Task: estimate the r2SCAN result for Zr3SiB5 (Cmcm).
Answer: net magnetization 0.00 Bohr magnetons per atom

Task: estimate the HSE06 result for MgAl4SiAs6 (P-421m, No. 113).
Answer: calculated electronic band gap 2.02 eV

Task: estimate the r2SCAN result for Ta2FeGe6 (Immm, No. 71).
Answer: net magnetization 0.19 Bohr magnetons per atom

Q: What does r2SCAN give for CaCu3Ti2Ta2O12 (Pn-3, No. 201)?
A: The mean atomic volume is 10.6 Å³/atom.

Task: estimate the r²SCAN, with the LDA for the positron result for calcite-type VBO3.
Answer: bulk positron lifetime 136 ps

Task: estimate the r2SCAN result for Sn5O(AsO4)6 (R-3, No. 148).
Answer: formation enthalpy -1.46 eV per atom

Q: What does r2SCAN give for Sc8ThN9 (P-3m1, No. 164)?
A: The formation enthalpy is -2.07 eV per atom.

Q: What does r²SCAN+rVV10, without spin-orbit coupling, over all directions give for SiBAsO6 (C2, No. 5)?
A: The average electron effective mass is 0.73 mₑ.

Q: What does PBEsol give for BaPd4Ge12 (Im-3, No. 204)?
A: The density is 7.33 g cm⁻³, the energy above the lowest-energy combination of other phases is 56 meV atom⁻¹ and the DOS at the Fermi level is 0.47 per eV per atom.

Q: What does r2SCAN give for ErZnIn (P63mc)?
A: The K0 is 74 GPa.

Q: What does PBEsol give for KGaSi2Te6 (I4/mcm, No. 140)?
A: The elastic shear modulus is 7 GPa and the elastic modulus is 18 GPa.

Task: estimate the r²SCAN+rVV10 result for Ge3As2Te6 (R-3m, No. 166).
Answer: mean atomic volume 27.1 Å³/atom